compound	space group	case	functional	result
Ta4W3Mo4	C2/m	(110) surface, 8.9 Å film	PBEsol+DMFT	theoretical band gap 0.0 eV
Zr6PtGe2	P31m	neutral Zr vacancy (11-fold site), 27-atom cell	HISS	density of states within about 0.4 eV of the Fermi energy 0.742 states/eV per atom